Calculated properties

compound & case & functional & remark & work function change on adsorption [eV] & highest harmonic wavenumber of the adsorbate [cm-1] \\
\hline
AlCl3 on CH3-covered, Al-terminated Al3Ti(110) (CH3 coverage 8.6 nm⁻²) & in-plane cell area 1.4 nm² & rev-vdW-DF2 & the surface itself rearranges; the layer rearranges into a lower form than its reference; an adsorbed state may be short-lived; the layer has a lower arrangement that the search missed; the layer is metastable & 1.01 & 536 \\